Computed values

[ωB97X-D3(BJ)] gaseous TMDSO⁺, doublet, cation of: 1,1,3,3-tetramethyldisiloxane: highest Hirshfeld spin population on one CH3 group = 0.65, lowest Hirshfeld spin population on one SiH group = 0.01, highest Hirshfeld spin population on one SiH group = 0.19, Hirshfeld spin population on the O atom = 0.10